Computed values

Formula, Symmetry, Theory, Largest spin moment on one atom [μB]
FeNbO3F2, Cmcm, r2SCAN, 4.190